Computed values

## Pca2₁ HfO₂ with 6.25% Gd on cation sites and 3.12% F on anion sites, σ = 0, Hf₃₀Gd₂O₆₂F₂ SQS (one configuration), monodomain, direction 1 = longest axis, direction 3 = +P defined from the fluorite structure
r2SCAN+rVV10 results
remark: not checked against measurements
elastic stiffness coefficient c44 (Voigt notation): 92 GPa
elastic stiffness coefficient c55 (Voigt notation): 91 GPa
elastic stiffness coefficient c66 (Voigt notation): 131 GPa

## reaction Ti(CH3CH(CH3)O)4(g) + Al(CH3CH(CH2)CH3)3(g) → TiAl(s) + 47/16 CH3C(CH2)CH3(g) + 15/4 CH3CH(CH3)OH(g) + 1/4 CH3CHCH2(g) + 1/4 CO(g)
rev-vdW-DF2 results
remark: this method missed its lab check, putting depositions too far uphill
electronic energy of reaction: 6.20 eV
Gibbs reaction energy at 200 °C, all gases at 1 bar each: 2.05 eV
Gibbs reaction energy at 300 °C, all gases at 1 bar each: 1.25 eV
Gibbs reaction energy at 400 °C, all gases at 1 bar each: 0.45 eV

## dissociation of adsorbed MoO₂Cl₂ into adsorbed MoO₂Cl and Cl on O-covered, Si-terminated tetragonal MoSi₂(112) (12.1 O nm⁻²), in-plane cell area 1.24 nm²
r2SCAN+rVV10//rev-vdW-DF2 results
remark: the same calculation in rev-vdW-DF2 missed its lab check on clean surfaces' barriers; the surface itself rearranges; the layer rearranges into a higher form than its reference, and a lower one may exist; the layer has a lower arrangement that the search missed; the saddle has no imaginary mode on a rigid slab; may include a further rebuilding of the surface; DFT didn't follow the whole path
reverse barrier referenced to the products adsorbed separately: 1.99 eV

## 5-layer stack of WS2 in AbA CaC BcB AbA BaB stacking, stacking listed bottom to top, anions in uppercase
optB86b-vdW results
remark: not checked against measurements
energy of the valence band top measured from the vacuum level above: -5.246 eV
CBM energy referenced to the top-surface vacuum level: -4.183 eV

## amorphous WO₃ surface bearing 4.1 OH groups per square nanometer, a model of the native oxide on W metal, reaction O-H* + HfCl4 → O-HfCl3* + HCl at a full inhibitor layer of bis(dimethylamino)dimethylsilane (bound by SiMe2(NMe2)2 + 2 H* → SiC4H13N* + C2H7N; 2.0 per nm²), less one molecule per cell,, A = 1.46 nm² per cell
r2SCAN+rVV10 results
remark: not checked against measurements; one patch of a glass that a learned potential made
energy change of reaction from isolated reactants to adsorbed products: -2.11 eV
E(separated products) − E(separated reactants): -1.66 eV

## gas-phase reaction Ni(acac)2 → Ni(acac) + acac, acac: acetylacetonate
RPBE//PBE0-D3(BJ) results
remark: not checked against measurements; a ground state's spin is unsure
enthalpy of reaction at 298 K: 324.2 kJ mol⁻¹

## TiSi₂ in Fddd, no. 70, point defect F_Si, a shortest, b intermediate, c longest
PBEsol + defect scattering theory results
remark: not checked against measurements
orientationally averaged specific residual resistivity (dilute limit): 26.8 μΩ cm per at.%

## a single F adatom on bare TiN(111), ending in Ti
transition-state theory on RPBE with rev-vdW-DF2's prefactor results
remark: the same calculation in r2SCAN+rVV10 missed its lab check on barriers; the program warned about an electronic state; the slab's magnetism may be an artefact
per-path rate constant for hopping in the lowest-barrier direction at 25 °C: 1.1e+08 s⁻¹
per-path rate constant for hopping in the lowest-barrier direction at 100 °C: 9.1e+08 s⁻¹
per-path rate constant for hopping in the lowest-barrier direction at 250 °C: 1.1e+10 s⁻¹
per-path rate constant for hopping in the lowest-barrier direction at 400 °C: 4.1e+10 s⁻¹

## a free-standing (110) film of 6 cation layers cut from tetragonal (P42/nmc) HfO2, indexed on a 3.6 × 3.6 × 5.2 Å cell, with 4 H2O taken up on each face per 26 Å² cell
r2SCAN on r2SCAN+rVV10 geometries results
remark: the same calculation in r2SCAN+rVV10 missed its lab check; the bare film was held to its symmetry
energy of adsorption on the initially bare film, per H₂O (negative when energetically favoured): -1.253 eV

## H-covered GaP(001)-2×2, reaction InCH3(g) + H* → InH(CH3)* (insertion in a surface bond) at a surface P atom, one H on each dimer, 1.18 nm² cell
r2SCAN+rVV10 results
bond distance of the new In-P bond in the product state: 2.64 Å
bond distance of the new In-H bond in the product state: 1.73 Å

## pristine Pt(111), one impact of a neutral 6.8 eV Xe atom, 45° off-normal incidence, aimed along a line 1.69 Å from one top-layer Pt atom and 0.41 Å from another, substrate temperature 0 K, depths relative to the highest substrate atom, negative above it
r2SCAN molecular dynamics results
remark: one trajectory, not a mean
kinetic energy of the projectile at t = 109.1 fs: 4.08 eV
kinetic energy of the projectile at t = 135.6 fs: 4.20 eV
kinetic energy of the projectile at t = 187.1 fs: 4.63 eV
kinetic energy of the projectile at t = 236.4 fs: 4.74 eV
kinetic energy of the projectile at t = 285.7 fs: 4.72 eV
kinetic energy of the projectile at t = 335.2 fs: 4.67 eV

## Ti-substituted Pca2₁ HfO₂, 6.25% of cation sites, (111) growth plane, -1% biaxial strain, disorder represented by a single quasi-random Hf₃₀Ti₂O₆₄ supercell
r2SCAN+rVV10 results
remark: not checked against measurements
cell parameter a: 5.198 Å
unit-cell edge b: 4.978 Å
lattice parameter c: 5.010 Å

## cassiterite (SnO₂), point defect Fᵢ
DD-RSH-CAM results
remark: the guest may have taken a host atom's site
minimum F–Sn interatomic distance in charge state +1: 2.14 Å

## Si(110)/SiO₂ interface, Si dangling bond (backed by three Si, a centre of the Pb family) near the interface, 0.9 Å into the Si from interface 1, total charge 0, reaction: Si• + H2 → Si-H + H
r²SCAN results
remark: one path at one site in one model; the released atom ends up bonded, not free; the same calculation in HSE06 missed its lab check
initial-state energy relative to the isolated neutral dangling bond and gas-phase H₂: 0.24 eV
apparent reaction barrier measured from the isolated neutral dangling bond and gaseous H₂: 1.22 eV
energy change from the isolated neutral dangling bond and gaseous H₂ to the final state: 0.34 eV
reaction energy from isolated reactants to isolated products: 1.22 eV

## Ir in Fm-3m, C migration by the interstitial mechanism
PBEsol + harmonic transition-state theory on rescaled r2SCAN geometries and vibrations results
remark: the same calculation in r2SCAN missed its lab check on diffusivities
log10 of the diffusion coefficient in m²/s at 100 °C: -29.1
log10 of the diffusion coefficient in m²/s at 400 °C: -18.9
log10 of the diffusion coefficient in m²/s at 800 °C: -14.1
diffusion activation energy Q (from the slope of the Arrhenius plot at 400 °C): 1.70 eV
log10 D0 (D0 in m²/s, T = 400 °C): -6.2

## a parallel bilayer of WSe2 in AbA BcB stacking, at +1% biaxial strain, sites lettered from the bottom, anions in capitals
LDA results
remark: not checked against measurements
energy of the valence band top measured from the vacuum level above: -5.179 eV
CBM energy referenced to the top-surface vacuum level: -3.935 eV

## HF-mediated Si–N bond scission in aqueous solution at a SiH-NH vertex of the Si₄(NH)₆ cage (silicon nitride cluster model, H on the other vertices), 3 added explicit waters, c(etchant) = 1 mol/L, along the associative path
LC-ωPBE-D3(BJ)/SMD//B3LYP-D4 results
remark: this method missed its lab check
Gibbs free energy of the reactant complex relative to the separated reactants at 25 °C: 5.2 kJ mol⁻¹
Gibbs free energy change at 25 °C from the separated reactants to transition state 1 (Si-F bond-forming step): 16.8 kJ mol⁻¹
Gibbs energy of the addition intermediate at 25 °C measured from the isolated reactants: -55.1 kJ mol⁻¹
Gibbs energy ΔG of the post-reactive complex relative to the reactants at infinite separation (25 °C): -117.1 kJ mol⁻¹

## bixbyite In₂O₃ in Ia3̄, no. 206, point defect N_O, energetically preferred configuration in each charge state
r²SCAN results
remark: the supercell may bias an open shell's anisotropy; not checked against measurements
minimum dE_f/dε over defect orientations for biaxial tensile strain in the (001) plane, charge state 0: -45 meV/%
upper bound over defect orientations of the formation energy change per unit tensile biaxial strain in the (001) plane, defect charge 0: -3 meV/%
rate of change of the formation energy with uniaxial-stress tensile strain along [110], q = 0, lowest value over orientations: -28 meV/%
strain derivative of the defect formation energy for uniaxial stress along [110] (tensile strain positive), charge state 0, maximum over defect orientations: 2 meV/%

## pristine Ru(0001), band of the up-and-down vibration of H bonded to three Ru (one mode per cell) at the reacting site before the step NMe2* + H* → HNMe2 (earlier: HNMe2 dissociates at a bond to H), in-plane cell area of 1.0 nm²
GGA-PBEsol results
remark: such values missed their lab check in r2SCAN+rVV10
harmonic frequency: 1122 cm-1

## amorphous InGaZnO₄ (a-InGaZnO₄), Ga atom (bonded to 5 O; 3.54 Å from the defect) at an O vacancy holding one H (charge -1; as H on metal; the missing O was bonded to 2 In, 1 Ga and 1 Zn; nearest metals In at 2.1 Å, Ga at 2.1 Å, Zn at 2.2 Å, In at 2.3 Å and Zn at 3.3 Å)
HSE06 on r2SCAN geometries results
remark: such values missed their lab check; a learned potential made the glass; it may ionize in a larger cell; metals trap two of the electrons, and in HSE06 such forms are almost never as stable as charge +1
⁷¹Ga NMR quadrupolar coupling parameter C_Q: -15.0 MHz

## tetragonal BaTiO3 in P4mm, La on Ti's site
DD-RSH-CAM results
remark: the perfect host is probably unstable at 0 K
minimum La–O interatomic distance in charge state 0: 2.25 Å
off-centre displacement of the La atom at charge 0: 0.11 Å
minimum La–O interatomic distance in charge state -1: 2.25 Å
off-centre displacement of the La atom at charge -1: 0.06 Å

## Si-I, nearest-neighbor Zn_Si–C_Si pair, charge -2, C3v symmetry, local vibrational mode: the only one, 2-fold degenerate
PBEsol at r2SCAN's lattice results
vibrational wavenumber in the harmonic approximation using a cell with 64 sites and a single k point: 674 cm-1

## aqueous Si(OPO(OH)2)(OH)2-NHSiH3, dash indicates the target bond, before onset of attack
B3LYP-D4/C-PCM results
Si–N_LG distance (LG: leaving group): 1.685 Å

## low-cristobalite SiO₂ (101) facet terminated by single silanols at 4.9/nm², Ti atom (bonded to 4 F, and to 2 O of the surface) of intact adsorbed TiF4, adsorbed at a surface density of 0.61 × 10¹⁴ per cm²
r2SCAN ΔSCF on r2SCAN+rVV10 geometries results
remark: not checked against measurements; less sure for a transition metal in a compound
Ti 2p3/2 BE shift, initial-state part (reference: Ti bonded to 4 F in gas-phase TiF₄): -0.08 eV

## AlHCl2 adsorbed on Mo(110)
detailed balance with unit sticking on rev-vdW-DF2 results
remark: this method missed its lab check on binding energies; some starts fell apart, so it may be short-lived
lg(k_des/s⁻¹) at T = 200 °C: -10.3
lg(k_des/s⁻¹) at T = 300 °C: -5.7
lg(k_des/s⁻¹) at T = 400 °C: -2.4

## gaseous CdF2, name: cadmium difluoride
ωB97X-D3(BJ) results
stockholder (Hirshfeld) charge on Cd: 0.78 e
Hirshfeld charge on each F atom: -0.39 e

## SiN(CH₃)₂* + H* → HN(CH₃)₂* + Si* on the mixed cobalt–silicon-terminated (100) surface of CoSi
RPBE//rev-vdW-DF2 results
remark: the saddle is only one stage's, and another may be higher; DFT didn't follow the whole path
reaction barrier referenced to the separately adsorbed reactants: 0.63 eV

## gaseous FeO2, name: iron dioxide
ωB97M-V//ωB97X-D3(BJ) results
remark: a ground state's spin is unsure
ground-state multiplicity: 5

## gaseous Al(vinyl)3, name: trivinylaluminium
ωB97X-D3(BJ) results
zero-point energy correction: 3.455 eV

## F atom elimination from CF₂Cl upon gas-phase electron capture to leave the CFCl⁻ anion
ωB97M-V//ωB97X-D3(BJ) results
remark: not checked against measurements
thermodynamic energy threshold E_thr at 0 K: 2.93 eV

## amorphous InGaZnO_x (In/Ga/Zn molar ratio 3/2/1), O atom (bonded to 2 In and 1 Ga; 3.26 Å from the defect) at an O vacancy (charge 0; the missing O was bonded to 2 In and 1 Ga; nearest metals In at 1.8 Å, In at 2.3 Å, Ga at 2.6 Å, Ga at 3.0 Å and Ga at 3.3 Å)
r²SCAN results
remark: such values missed their lab check; a learned potential made the glass; it may ionize in a larger cell
¹⁷O quadrupolar coupling constant C_Q: 4.68 MHz
asymmetry parameter of the nuclear quadrupole interaction: 0.69

## zinc blende GaN with Mg on 25% of the cation sites and Ta on 12.5% of the cation sites, stress-free, one quasi-random Ga30Mg12Ta6N48 cell
r2SCAN+rVV10 results
remark: not checked against measurements
energy relative to the wurtzite phase: 62.1 meV per formula unit